We ran MACE-MPA-0 (machine-learned potential) on 2H-barium manganese trioxide [P6_3/mmc, #194] (remark: not the ground state) and found that its energy relative to the P63cm structure is 7.250 meV/atom.